First-principles data

| formula | symmetry | method | remark | mixing enthalpy with respect to P42/nmc HfO2 and P42/nmc TiO2 [meV/atom] |
|---|---|---|---|---|
| ordered Hf0.25Ti0.75O2 | I-42m, No. 121 | WC | doubtful: it includes the strain energy of another functional's geometry | -10.84 |
| ordered Hf0.5Ti0.5O2 | I41/a, No. 88 | rev-vdW-DF2+U | doubtful: it includes the strain energy of another functional's geometry | -44.83 |
| ordered Hf0.75Ti0.25O2 | I-42m, No. 121 | AM05 | doubtful: it includes the strain energy of another functional's geometry | -27.75 |